Simulation summary

[rev-vdW-DF2] ordered Hf0.5Zr0.5O2 (space group Pc) (remark: doubtful: it includes the strain energy of another functional's geometry): energy of mixing from ZrO2 and HfO2 in the Pca21 structure = 0.272 meV/atom